According to r2SCAN meta-GGA, the Y-Rh-Sn compound Y4Rh7Sn6 (No. 229) has a ħω_p of 2.82 eV, an rms electron group velocity at EF of 3.44 ×10⁵ m/s and a figure of merit ρ0λ of 22.9 ×10⁻¹⁶ Ω m².